We ran r2SCAN+rVV10 on the reaction N-SiH(NMe2)2* + NH3 → N-SiH(NH2)(NMe2)* + HNMe2 (co-reactant's ligand exchange; following N-H* + SiH(NMe2)3 → N-SiH(NMe2)2* + HNMe2; the grafted Si is bonded to one NH of the surface) on β-Si3N4(0001) with 6.0 NH2 and 6.0 NH per nm² (1.50 nm² cell) (remark: this method missed its lab check on barriers) and found that its activation barrier (from the adsorbed state) is 1.63 eV, its transition-state energy (relative to the separated reactants) is 1.23 eV and its reverse barrier (from the adsorbed products) is 1.45 eV.
When the reaction O-H* + MoO2Br2 → O-MoO2Br* + HBr on amorphous SiO2 with 4.1 OH/nm² (lateral cell area: 1.45 nm²) is calculated with optB88-vdW//r2SCAN+rVV10 (remark: r2SCAN+rVV10 missed its lab check on barriers; one patch of a glass that a learned potential made; the slab has a lower form), the activation barrier (from the adsorbed state) is 1.07 eV and the transition-state energy (relative to the separated reactants) is 0.01 eV.
We ran optB88-vdW//r2SCAN+rVV10 on the reaction Hacac → acac* + H* (by O-H scission, opening one of the surface's Si-Si bonds; Hacac = acetylacetone (enol)) on H-terminated Si(100)-(2×1), one H per surface dimer atom (lateral cell area: 1.18 nm²) (remark: r2SCAN+rVV10 missed its lab check on barriers; the saddle may be that of another motion) and found that its activation barrier (from the adsorbed state) is 1.27 eV and its transition-state energy (relative to the separated reactants) is 0.75 eV.
When the reaction Si2H6(g) → SiH3* + SiH3* (dissociative adsorption) at the two atoms of one dimer (bare Si and bare Si) on H-precovered Si(001)-(2×1), reaction site excepted, with one Ge atom as the nearest non-bonded top-layer neighbour of like type (2.36 nm² slab cell) is calculated with HSE06-D3(BJ)//r2SCAN+rVV10 (remark: r2SCAN+rVV10 missed its lab check on barriers), the activation barrier (from the adsorbed state) is 0.31 eV, the transition-state energy (relative to the separated reactants) is -0.28 eV, the reverse barrier is 2.61 eV and the overall barrier (largest rise from any state to a later one) is 0.31 eV.
When the reaction PH2* → PH* + H* (decomposition of an adsorbed fragment; the group's H moves to a surface Ge atom that is bonded to its site, and its P atom bonds to a surface Ge atom that is bonded to its site) at neighbouring atoms of two dimers in one row (Ge-PH2 and Ge-H) on Ge(001)-(2×1) with no spectator adsorbates around the reaction site (2.56 nm² slab cell) is calculated with RPBE//r2SCAN+rVV10 (remark: r2SCAN+rVV10 missed its lab check on barriers), the activation barrier is 0.87 eV and the reverse barrier is 0.77 eV.
We ran r2SCAN+rVV10 on the reaction O-H* + SiMe3(NMe2) → O-SiMe3* + HNMe2 (first ligand exchange) on hydroxylated α-Al2O3(0001), with 5.1 terminal OH and 5.1 bridging OH per nm² (1.37 nm² slab cell) (remark: this method missed its lab check on barriers) and found that its activation barrier (from the adsorbed state) is 0.76 eV, its transition-state energy (relative to the separated reactants) is 0.06 eV and its reverse barrier (from the adsorbed products) is 1.39 eV.